Simulation summary

Compound; Case; Method; Remark; Removal energy (at the easiest site found, with any ligands taken from the surface) [eV]
hydroxylated β-Ga2O3(010) surface (initially 5.8 terminal OH nm⁻² and 5.8 bridging OH nm⁻²) at an adsorbed HCl coverage of 4.4 nm⁻²; removal of one surface atom as GaCl3(g), cell area 1.37 nm²; RPBE//r2SCAN+rVV10; "not checked against measurements; an upper bound"; 0.64
hydroxyl-terminated bixbyite In2O3(111) (3.4 bridging OH nm⁻²) with an additional 2.3 HCl nm⁻² adsorbed; removal of one surface atom as InCl3(g), cell area 1.78 nm²; HSE06//r2SCAN+rVV10; "not checked against measurements; a rebuilt layer, which a real surface needn't reach; an upper bound"; 4.84
Ge(100) slab with F surface coverage of 9.4 atoms per square nanometre, built from the bare p(2×2) surface with buckled dimers; removal of one surface atom as GeF2(g), cell area 1.28 nm²; HSE06//r2SCAN+rVV10; "not checked against measurements; a rebuilt layer, which a real surface needn't reach; an upper bound"; 1.76
initially pristine wurtzite ZnO(10-10) with HF adsorbed at 4.5 nm⁻²; removal of one surface atom as ZnF2(g), cell area 1.34 nm²; RPBE//r2SCAN+rVV10; "not checked against measurements; a rebuilt layer, which a real surface needn't reach; an upper bound"; 2.81
O/diamond(100), coverage 23.7 O nm⁻², adsorbed on the clean 2×1 reconstruction with symmetric dimers; removal of one surface atom as CO(g), cell area 1.01 nm²; RPBE//r2SCAN+rVV10; "not checked against measurements; a rebuilt layer, which a real surface needn't reach; an upper bound; r2SCAN+rVV10's magnetism here may be an artefact"; 1.57
TiN(111), with a full layer of O in the places of the next N, after adsorbing 3.2 Cl per nm²; removal of one surface atom as TiCl(g), cell area 0.93 nm²; r2SCAN+rVV10; "not checked against measurements; a rebuilt layer, which a real surface needn't reach; an upper bound"; 7.80
Cl/Pt(111) with 7.5 Cl atoms nm⁻² adsorbed on the originally clean surface; removal of one surface atom as PtCl(g), cell area 0.80 nm²; r2SCAN+rVV10; "not checked against measurements; an upper bound"; 5.52
amorphous HfO2 with a starting OH coverage of 6.7 nm⁻² and an adsorbed HCl loading of 5.0 nm⁻²; removal of one surface atom as HfCl4(g), cell area 1.20 nm²; rev-vdW-DF2//r2SCAN+rVV10; "not checked against measurements; a rebuilt layer, which a real surface needn't reach; an upper bound; one patch of a glass that a learned potential made"; 4.39
I/Cu(111) with 4.6 I atoms nm⁻² adsorbed on the originally clean surface; removal of one surface atom as Cu(g), cell area 0.66 nm²; rev-vdW-DF2//r2SCAN+rVV10; "not checked against measurements; an upper bound"; 4.09
initially bare Si0.5Ge0.5(100), with buckled dimers (p(2×2)), after adsorbing 4.9 Br per nm²; removal of one surface atom as GeBr(g), cell area 1.23 nm²; r2SCAN+rVV10; "not checked against measurements; an upper bound; one random arrangement of the alloy"; 4.93
HCl-treated amorphous InGaZnO4 (bare before treatment, 7.7 HCl/nm² adsorbed); removal of one surface atom as ZnCl2(g), cell area 1.16 nm²; HSE06//r2SCAN+rVV10; "not checked against measurements; a rebuilt layer, which a real surface needn't reach; an upper bound; one patch of a glass that a learned potential made"; 1.54
4H-SiC(0001) with 12.2 F atoms/nm² in place of OH in an initial monolayer of one OH per surface Si; removal of one surface atom as SiF(g), cell area 0.98 nm²; HSE06//r2SCAN+rVV10; "not checked against measurements; a rebuilt layer, which a real surface needn't reach; an upper bound; on the hexagonally stacked one of this polytype's two terraces; the starting surface has a lower form"; 9.46
Cl-covered NiAl(110) at a coverage of 8.7 Cl atoms/nm², starting from the clean surface; removal of one surface atom as NiCl2(g), cell area 0.92 nm²; rev-vdW-DF2//r2SCAN+rVV10; "not checked against measurements; an upper bound"; 4.39
Cl/Mo(110) with 7.2 Cl atoms nm⁻² adsorbed on the originally clean surface; removal of one surface atom as Mo(g), cell area 0.84 nm²; rev-vdW-DF2//r2SCAN+rVV10; "not checked against measurements; an upper bound"; 7.59
Cl/Al(100) with 6.3 Cl atoms nm⁻² adsorbed on the originally clean surface; removal of one surface atom as AlCl3(g), cell area 1.27 nm²; RPBE//r2SCAN+rVV10; "not checked against measurements; a rebuilt layer, which a real surface needn't reach; an upper bound"; 0.35
monolayer MoS2, after replacing 8.6 S per nm² by 2 O each; removal of one surface atom as SO2(g), 1.40 nm² cell; RPBE//r2SCAN+rVV10; "not checked against measurements; a rebuilt layer, which a real surface needn't reach; an upper bound"; -0.84
Cl-covered GaAs(110) at a coverage of 17.7 Cl atoms/nm², starting from the clean surface; removal of one surface atom as AsCl3(g), cell area 1.35 nm²; rev-vdW-DF2//r2SCAN+rVV10; "not checked against measurements; a rebuilt layer, which a real surface needn't reach; an upper bound"; 0.49
hydroxylated rutile SnO2(110), with 4.7 terminal OH and 4.7 bridging OH per nm², after replacing 4.7 OH per nm² by F; removal of one surface atom as SnF4(g), cell area 1.29 nm²; rev-vdW-DF2//r2SCAN+rVV10; "not checked against measurements; an upper bound; sensitive to the slab's thickness"; 7.57
H-terminated Si(111) (one H per top Si atom) with 5.2 H per nm² replaced by Cl; removal of one surface atom as SiCl4(g), cell area 1.15 nm²; r2SCAN+rVV10; "not checked against measurements; an upper bound"; 6.58
Br/Ru(0001) with 11.9 Br atoms nm⁻² adsorbed on the originally clean surface; removal of one surface atom as RuBr3(g), cell area 0.76 nm²; RPBE//r2SCAN+rVV10; "not checked against measurements; a rebuilt layer, which a real surface needn't reach; an upper bound"; 0.76
AlN(10-10), with one OH on each top Al and one H on each top N, after adsorbing 1.1 HF per nm²; removal of one surface atom as NH3(g), cell area 0.93 nm²; r2SCAN+rVV10; "not checked against measurements; a rebuilt layer, which a real surface needn't reach; an upper bound; the starting surface has a lower form"; 0.58
initially bare (110)-oriented rutile TiO2 after a surface uptake of 3.5 × 10¹⁴ HBr/cm²; removal of one surface atom as H2O(g), cell area 1.15 nm²; HSE06//r2SCAN+rVV10; "not checked against measurements; an upper bound; sensitive to the slab's thickness"; 1.99
O/W(110) with 7.1 O atoms nm⁻² adsorbed on the originally clean surface; removal of one surface atom as WO2(g), cell area 0.85 nm²; RPBE//r2SCAN+rVV10; "not checked against measurements; an upper bound"; 8.50
chlorine-modified Y2O3(111) (bixbyite, bare starting surface, 6.2 substitutions/nm², each replacing one O with 2 Cl); removal of one surface atom as YCl3(g), cell area 1.94 nm²; rev-vdW-DF2//r2SCAN+rVV10; "not checked against measurements; a rebuilt layer, which a real surface needn't reach; an upper bound"; 2.24